First-principles data

Compound & Space group & Functional & Real part of the dielectric constant at a wavelength of 633 nm & Optical dielectric constant (imaginary part, 633 nm) \\
\hline
Ir5RhTa6 & Immm & r2SCAN & 13 & 15 \\